Computed values

| Formula | Symmetry | System | Theory | Remark | Result | lab value |
|---|---|---|---|---|---|---|
| CSiO4 | P2_1, #4 | - | MACE-MPA-0 (machine-learned potential) | - | volume 11.1 Å³/atom | - |
| beta-GaN | - | (001) in-plane biaxial strain of +3% | optB88-vdW | - | energy relative to the unstrained cell 13.66 meV/atom; mean in-plane stress, positive in tension 5.941 GPa | - |
| FeRuBi2O6 | C2/m, #12 | at 1.5 gigapascals | r2SCAN | - | volume 12.6 Å³/atom | - |
| Al2InP3 | P3m1, #156 | - | GFN1-xTB (tight binding) | - | elastic constant C44 27.20 GPa | - |
| Cu8SeS4Te3 | Cmm2, #35 | - | PBEsol | - | volume 17.4 Å³/atom | - |
| tetrataenite (FeNi) | - | - | PBE | - | density of states within about 0.2 eV of the Fermi level 0.629 states/eV per atom; mean Fermi velocity 4.564 10⁵ m/s; spin polarisation near the Fermi level -46.04 %; largest spin moment on one atom 2.637 μB; energy relative to the P4/nmm structure -48.34 meV/atom | Fe0.5Ni0.5 (alloy, Fm-3m): ordered moment 2.54 μB (single crystal, for Fe, 300 K, disordered, neutron scattering) |
| Sn4NiAu3 | P-3m1, #164 | - | rSCAN | doubtful: it includes the strain energy of another functional's geometry | formation energy -0.16 eV/atom | - |
| BiAuCo2 | P2_1, #4 | at 4 gigapascals | PBE | - | net magnetic moment 0.72 μB/atom | - |